- bare Cu(111) surface relative to amorphous SiO2 with 4.1 OH nm⁻², initial uptake of pentakis(dimethylamido)tantalum after the inhibitor (dimethylamino)trimethylsilane (100 Pa; a layer with a one-molecule gap in each cell wherever it stays), P_prec = 10 Pa: transition-state theory on rev-vdW-DF2//r²SCAN+rVV10 (no better than guessing on published processes) (remark: this method missed its lab check on sticking probabilities; first steps on ideal surfaces, not a film's selectivity; one patch of a glass that a learned potential made; the slab has a lower form; this approach missed its lab check on selectivity; uptake on Cu(111) may be too high; uptake on SiO2 may be too high) log10 of the uptake rate ratio of Cu(111) to SiO2 at 150 °C 10.7, log10 of the uptake rate ratio of Cu(111) to SiO2 at 250 °C 9.2